{"compound": "Ruddlesden-Popper phase Ca₅Hf₄O₁₃", "system": "stress-free", "method": "LDA", "remark": "not checked against measurements", "formation energy with respect to 4 perovskite CaHfO₃ + 1 rock-salt CaO [meV per formula unit]": 281.7}
{"compound": "reaction Ti(N(CH3)2)3(NH3)(Cp)* → Ti(N(CH3)2)3(Cp)* + NH3* on N/Ti-terminated TiN(100)", "method": "harmonic transition-state theory on RPBE//rev-vdW-DF2", "remark": "only an estimate, as no saddle converged", "300 °C reverse rate constant per site at unit coverages, log10(k/s⁻¹)": 5.6}
{"compound": "the reaction SiH2I2* → SiH2I* + I* on Si-terminated NbSi2(10-12) precovered with 3.9 N(CH3)2 per nm²", "system": "1.53 nm² cell", "method": "r2SCAN+rVV10//rev-vdW-DF2", "remark": "the same calculation in rev-vdW-DF2 missed its lab check on clean surfaces' barriers; the layer rearranges into a higher form than its reference, and a lower one may exist; only an estimate, as no saddle converged; it binds differently on the clean surface", "transition-state energy relative to that on the clean surface, both referenced to the gas phase [eV]": 1.91}
{"compound": "amorphous In-Zn oxide (In:Zn = 2:1)", "system": "O atom (bonded to 4 Zn; 2.95 Å from the defect) at interstitial H (charge -1; as H on metal; nearest metals Zn at 1.6 Å, Zn at 1.8 Å, Zn at 2.9 Å, In at 2.9 Å and In at 3.1 Å)", "method": "r2SCAN", "remark": "not checked against measurements; a learned potential made the glass; usually not the lowest form at this charge; without the cell's charged background, about 0.2 eV higher per unit of positive charge; with the core hole its sign may differ", "initial-state ΔBE(O 1s) vs. the O mean in the defect-free film [eV]": -0.16, "O 1s binding energy shift without final-state effects, relative to the same atom in the absence of the defect [eV]": -0.14}
{"compound": "shorted capacitor of tetragonal (P4mm) BaTiO₃ (001) on SrO-ended SrRuO₃(001) and under Pd(001)", "system": "17 cation planes thick, ending in TiO2, cubic perovskite SrRuO3 and fcc Pd strained to fit the film, abrupt single-domain model, polarized away from the top interface, reached by spontaneous reversal from the opposite polarity, planes counted from the interface that the polarization points away from", "method": "r2SCAN+rVV10", "remark": "not checked against measurements", "cation ⟨q_Bader⟩ in cation layer 7 [e]": 2.29, "cation ⟨q_Bader⟩ in cation layer 8 [e]": 1.56, "cation ⟨q_Bader⟩ in cation layer 9 [e]": 2.29, "cation ⟨q_Bader⟩ in cation layer 10 [e]": 1.56, "cation ⟨q_Bader⟩ in cation layer 11 [e]": 2.29, "cation ⟨q_Bader⟩ in cation layer 12 [e]": 1.56}
{"compound": "monoclinic HfO2", "space_group": "P21/c", "system": "N on O's site next to Y on Hf's site, charge -1, spin 1/2, on the O site with 4 Hf at a mean 2.20 Å, about C1 symmetry", "method": "PBEsol on HSE06 geometries", "remark": "this charge is never the stable one", "total spin population on the Hf atoms [electrons]": 0.00, "total spin population on the N atoms [electrons]": 0.71, "total spin population on the O atoms [electrons]": 0.26, "total spin population on the Y atoms [electrons]": 0.03}
{"compound": "4H-SiC(0001), with one OH on each top Si atom", "system": "F atom (in F5W; bonded to W; accepting an H bond from O; one of 4 alike) of the adsorbed product of the step O-H* + WF6 → O-WF5* + HF, coverage 1.02 per nm²", "method": "PBEsol ΔSCF on r2SCAN+rVV10 geometries", "remark": "not checked against measurements; an idealized termination; the product may have lower forms; less sure, as electrons probably drifted into a level that the hole pulls down", "F 1s binding energy minus that of F bonded to W in gaseous WF₆ [eV]": -2.53}
{"compound": "initially clean m-WO₃(001) with substitutional S_O at an areal density of 1.8 nm⁻²", "system": "1.08 nm² cell", "method": "r2SCAN+rVV10", "VBM of the upper half of the slab vs. vacuum [eV]": -7.70, "CBM of the slab's upper half vs. vacuum [eV]": -6.41}
{"compound": "interstitial-type O defect near the boundary of non-crystalline Al₂O₃ on non-crystalline SiO₂", "system": "0.7 Å into the amorphous SiO2 from interface 2, bonded to 1 Al + 1 Si at charge +1, bonded to 1 Al + 1 Si at charge -2", "method": "HSE06", "remark": "one site in one model; the defect moves or rebonds away from this site; its depth differs with its charge; this method missed its lab check; includes rebonding", "mass-weighted displacement ΔQ between charge states 0 and -1 [amu^½ Å]": 4.8}
{"compound": "clean Cu(111)", "system": "Si atom (bonded to 3 H and N, and to 2 Cu of the surface) of intact adsorbed (di-sec-butylamino)silane, coverage 1.14 per nm²", "method": "PBEsol ΔSCF on r2SCAN+rVV10 geometries", "remark": "its lab check passed, but had no case like this", "Si 2p3/2 BE (vs. E_F, one-point calibration to experiment) [eV]": 100.47}
{"compound": "clean Mo(110)", "system": "adsorbed atomic Br, coverage 0.89 per nm²", "method": "r2SCAN on r2SCAN+rVV10 geometries", "surface work function in the presence of the adsorbate [eV]": 4.51}
{"compound": "SiO₂ (amorphous, ordinary density, from bond switching)", "system": "reaction Si-O + HCl → Si-Cl + H-O of one molecule with one Si-O bond, at one 1.63 Å bond picked for a low product, with the attacked Si bonded to 4 O, and the leaving O to 2 Si at an angle of 130° to the bond", "method": "transition-state theory on r2SCAN+rVV10", "remark": "not checked against measurements; the glass is a bond-switching model; rough, as the saddle's unstable mode wasn't resolved; no tunnelling or back reaction", "log10(A/s⁻¹) at 900 °C (ZPE term included in A)": 11.8}
{"compound": "gaseous BCl2(hfac)", "system": "name: dichloro(hexafluoroacetylacetonato)borane", "method": "G0W0@ωB97X-D3(BJ)//ωB97X-D3(BJ)", "remark": "not checked against measurements", "ionization energy of occupied level 30, counted from the highest, degenerate levels grouped [eV]": 35.3, "ionization energy of occupied level 31, counted from the highest, degenerate levels grouped [eV]": 39.2}
{"compound": "cubic O₃Y₂", "system": "Fe substituting for Y, charge +2, spin 3/2, on the Y site with 6 O at a mean 2.28 Å, about S6 symmetry, nucleus: Fe with 6 O at 1.94 Å, part of the defect and with the most spin", "method": "HSE06", "remark": "transition-metal guests' couplings missed their lab check; the orbital term is left out, and may be large", "isotropic component of the ⁵⁷Fe A tensor [MHz]": -14.1, "anisotropic ⁵⁷Fe hyperfine coupling constant b (A∥ = a + 2b) [MHz]": 0.47}
{"compound": "Ta(CH₃)(NH)Cl* → Ta(CH₃)(NH)* + Cl* on the N-terminated ε-TaN(10-11) surface", "method": "r2SCAN+rVV10//rev-vdW-DF2", "remark": "the same calculation in rev-vdW-DF2 missed its lab check; an earlier saddle may be higher", "E_a from the adsorbed reactant [eV]": 1.00}
{"compound": "MgO", "space_group": "Fm-3m", "system": "defect pair of H at an interstitial site and Ti substituting for Mg, charge 0, C3v symmetry, local vibrational mode: the highest of 2, mainly a stretch of Ti-H", "method": "r2SCAN", "mode kinetic energy fraction on the defect H": 0.98, "angle of the mode eigenvector to a ⟨111⟩ axis at the defect's hydrogen atom [degrees]": 4}